Calculated properties

[HSE06] SnPtCa (P-62m), (10-10) surface, film thickness 19.1 Å: density of electronic states g(E) within roughly 0.2 eV on either side of the Fermi level = 0.343 states/eV per atom
[HSE06] NiRu4Si5 (C2/m), (100) surface, film thickness 11.7 Å: density of electronic states g(E) within roughly 0.2 eV on either side of the Fermi level = 0.253 states/eV per atom
[MS0] Ga2PdSc3 (P4/mmm): density of electronic states g(E) within roughly 0.2 eV on either side of the Fermi level = 0.396 states/eV per atom
[LDA] Cr4InAlC2 (P-6m2), (11-20) surface, 7.2 Å film (remark: doubtful): density of electronic states g(E) within roughly 0.2 eV on either side of the Fermi level = 0.815 states/eV per atom, DOS spin polarization near EF = 15.72 %, maximum spin magnetic moment on a single atom = 2.711 μ_B